Computed values

formula; space group; system; theory; remark; result; experiment
La2RuAlO6(11-20) surface; R-3; 5.5 Å thick layer; r2SCAN+D3(BJ)-ATM; -; magnetic moment per atom 0.30 μB/atom; -
lanthanum yttriate (LaYO3); R-3; -; DFT-r2SCAN; -; B0 126 GPa; -
Ag17Cu3; P1; -; DFT (LDA); doubtful; near-Fermi-level density of states (DOS, window half-width ≈ 0.4 eV) 0.245 states/eV per atom; -
Mg2Pd5Au5; C2/m; -; DFT-r2SCAN; -; volume per atom 16.1 A^3/atom; -
Hf4CN(010) surface; Cmmm; 11.3 Å thick layer; DFT (LDA); doubtful: it includes the strain energy of another functional's geometry; E_surf 2.62 J m-2; -
AuAg4; I4/mmm; (001) surface, 10.3 Å film; DFT-r2SCAN; -; "average nearest-neighbour interatomic distance 2.870 Å; film thickness measured between the outermost atomic centers 8.217 Å; shortest interatomic contact 2.867 Å"; -
TeP2O6F2; P-3; -; PBEsol+D3(BJ); doubtful: it includes the strain energy of another functional's geometry; ΔEf -2.01 eV atom⁻¹; -
MoFe2Pt3(110) surface; P4/mmm; 3.8 Å thick layer; DFT-r2SCAN; -; WF 4.91 eV; -
Sc3Al2As3Se3; Pmm2; -; WC; -; ΔEf -0.87 eV atom⁻¹; -
Ti2Ir6B; P4/mmm; Ir-site Pd (13-fold site), 1 out of 24; DFT-PBEsol; -; ΔE_sub 0.32 eV; -
Ta2NbCr5N4; P4mm; neutral Cr vacancy (site 3 of 5), 48-atom supercell, referenced to the pure elements; DFT-PBEsol; doubtful; formation energy 3.19 eV; -
kesterite Cu2ZnGeS4; I-4; W substituting for Ge, 1 in 4; DFT-r2SCAN; -; "lattice constant a 5.314 Å; c-axis lattice parameter 10.55 Å; average distance from the impurity site to the 4 nearest atoms 2.303 Å; atomic volume change ΔΩ/Ω0 0.512 %"; -
Y6AlTe2; P-62m; neutral Te self-interstitial, 27-atom supercell, referenced to the pure elements; DFT-r2SCAN; -; formation energy -0.36 eV; -
CdZn4Se4Te(11-20) surface; R3m; 4.1 Å thick layer; DFT-r2SCAN; -; E_surf 0.24 J m-2; -
YPd5Si; P4/mmm; neutral Pd vacancy (11-fold site), 28-atom cell; DFT-r2SCAN; -; max. displacement of host atoms 0.144 Å; -
Ru2IrO6(10-10) surface; P-3m1; 11.9 Å thick layer; DFT-PBEsol; -; E_surf 1.58 J m-2; -
AgSn2TeSe3; R-3m; neutral Ar interstitial, 28-atom cell, from the pure elements; r2SCAN+SOC; doubtful: it includes the strain energy of another functional's geometry; formation energy 0.73 eV; -
Li3CuCl4; R3m; neutral Cl vacancy (site 3 of 4), 32-atom cell; WC; -; "total spin moment per cell 1 Bohr magnetons; maximum local spin moment 0.210 Bohr magnetons"; -
Sc2Co3Si; P6_3/mmc; -; DFT-r2SCAN; doubtful: it includes the strain energy of another functional's geometry; ΔEf -0.50 eV atom⁻¹; -
Sc5SiSe4; I4/m; -; PET-OMAD-S (machine-learned potential); without LO-TO splitting; top zone-centre optical mode 369 1/cm; -
Zr2GaC(11-20) surface; R3m; 4.9 Å thick layer; r2SCAN+SOC; -; WF 3.30 eV; -
Pd5SnSe2; -; Pd-site Ni (10-fold site) in a sheet, 1 out of 20; HISS; -; theoretical highest occupied to lowest unoccupied eigenvalue gap 0.000 eV; -
YMn3Al4O12; Im-3; Ni substituting for Mn, 1 in 6; DFT-HSE06; "not the ground state; doubtful"; theoretical largest eigenvalue gap in the neighborhood of the Fermi level 2.763 eV; -
AgFeZr2F11; C2/m; -; WC; -; maximum local spin moment 3.667 Bohr magnetons; -
BaIrGa2(11-20) surface; R-3m; 8.6 Å thick layer; DFT-HSE06; -; theoretical energy band gap 0.00 eV; -
HfNbV2O8; Cm; vanadium-site Sc (6-fold site), 1 out of 6; DFT-HSE06; -; "total spin moment per cell 7 Bohr magnetons; maximum local spin moment 1.413 Bohr magnetons"; -
PbSnPo2; R-3m; (11-20) surface, 9.2 Å film; optB86b-vdW; doubtful: it includes the strain energy of another functional's geometry; E_surf 0.39 J m-2; -
Ta7MoSi4; Imma; two widely spaced dopants; HSE12s; -; near-Fermi-level density of states (DOS, window half-width ≈ 0.4 eV) 0.481 states/eV per atom; -
Mo3VS3Se5; P3m1; -; PBEsol+DMFT; -; "largest persistent d-electron local moment in the paramagnet 0.551 Bohr magnetons; largest instantaneous d-shell moment m_inst 1.837 Bohr magnetons"; -
TlSn2Br5; Fmmm; -; B1WC; -; "theoretical largest eigenvalue gap in the neighborhood of the Fermi level 3.161 eV; theoretical highest occupied to lowest unoccupied eigenvalue gap 3.161 eV"; -
barium chromate(VI) (BaCrO4); I4_1/amd; -; DFT-HSE06; -; theoretical energy band gap 4.05 eV; BaCrO4 (Pnma): band gap 2.6 eV
VCo7; P-6m2; neutral Co vacancy (site 1 of 3), V-rich limit, 24-atom supercell; DFT-r2SCAN; doubtful; formation energy 2.05 eV; -